Calculated properties

amorphous-phase GeSe2, one He atom, diffusion bottleneck in a single cell, its center 2.46 Å from the closest atom of the guest-free glass, closest contact d(He–Se) = 2.82 Å | PBE0-D3(BJ) on r2SCAN+rVV10 geometries (remark: not checked against measurements; a learned potential made the glass) | activation energy for permeation, from the gas phase to the top of the easiest path through the glass: 0.18 eV | bottleneck energy of the easiest diffusion path through the glass, relative to the most stable site: 0.21 eV